Calculated properties

Q: What does HSE06 give for the Be_Ga-P_N complex in hexagonal gallium mononitride (charge 0, spin 1/2, about Cs symmetry, nucleus: Be with 3 N at 1.73 to 1.74 Å and 1 P at 2.25 Å, part of the defect, 2.25 Å from the atom with the most spin)?
A: The isotropic ⁹Be hyperfine coupling a is 4.01 MHz, the axial ⁹Be hyperfine coupling b (A∥ = a + 2b) is -1.52 MHz, the quadrupole coupling eQVzz/h of ⁹Be is 1.57 MHz, the field-gradient asymmetry η is 0.02, the net spin on the atom (in its Voronoi cell) is 0.067 electrons and the net s spin on the atom (in its PAW sphere) is -0.003 electrons.

Q: What does a mean-field microkinetic model on RPBE//rev-vdW-DF2 (worse than guessing on published processes) give for plasma-free ALD of HfSi on the Si-terminated (210) face of HfSi (axes ordered b < c < a) with sequential HfI4, Si2Cl6 and H2 pulses (doses: 10 Pa for 2 s then 100 Pa for 10 s then 100 Pa for 10 s, with 5 s purges) (remark: this model missed its lab check; some by-products' volatility is assumed; no growth of HfSi; that may be false, as this functional puts deposition too far uphill)?
A: The net Hf growth per cycle (400 °C) is 0.043 atoms/nm² and the net Si growth per cycle (400 °C) is 0.045 atoms/nm².